DFT results

Compound  Space group  System  Theory  Result
Sn2SSe2Te  P3m1  -  rVV10  atomic volume 28.1 A^3/atom
Eu2Re15Ge2  R-3m  -  PBE+U  unit-cell parameter a 9.164 Å; lattice parameter c 13.50 Å
MgCdZnO3  No. 156  uniaxial strain ε = -1.5% along [1-100]  CHGNet 0.3.0 (machine-learned potential)  E(ε) − E(0) 0.566 meV per atom; uniaxial stress σ (positive in tension) -1.534 GPa
Ti3TaSi3Ge  Pm  -  PET-OMat-S (machine-learned potential)  polycrystalline shear modulus in the Voigt-Reuss-Hill approximation 77.29 GPa; aggregate Young's modulus Y (VRH) 198.1 GPa